First-principles data

formula	symmetry	functional	result
MoCr3O8	Pm	BLYP	D(E) averaged from about 0.4 eV below to about 0.4 eV above E$_F$ 0.376 states/eV per atom; near-E$_F$ spin polarization 67.45 %; largest atomic spin magnetic moment 2.492 μ_B
CoAu$_3$Cu$_2$Sn$_6$	P-3m1	vdW-DF-cx	D(E) averaged from about 0.4 eV below to about 0.4 eV above E$_F$ 0.446 states/eV per atom